Simulation summary

compound, space group, case, theory, remark, substitution energy [eV]
Ruddlesden-Popper Ba2ZrO4, -, "Sr_Zr, 1-in-5 replacement", WC, doubtful: it includes the strain energy of another functional's geometry, 7.9
Hf3N2O3, Cm, "P_N (site 1 of 4), 1-in-8 replacement", PET-OMat-S+D3(BJ) (machine-learned potential), -, 4.0
ZnBF5, C2/c, "Bi_Zn, 1-in-4 replacement", PBEsol, -, 1.9
Co4InSe8, F-43m, "Bi_In, 1-in-4 replacement", PET-OMAD-S (machine-learned potential), -, 1.3
La2PdAu3Ge4, C222, "Cu_Au (4-fold site), 1-in-9 replacement", PET-OMAD-S (machine-learned potential), -, 0.2
LaScGa2, P4/mmm, "Hf_La, 1-in-8 replacement", r²SCAN+SOC, -, 1.6
Hf3MoC4, P-1, "B substituting for C (next to 5 Hf and 1 Mo), 1 in 16", r²SCAN+SOC, doubtful: it includes the strain energy of another functional's geometry, 0.8
K2BaTa3O9, P-3m1, "Nb_Ta (site 2 of 2), 1-in-6 replacement", PBEsol, -, 0.4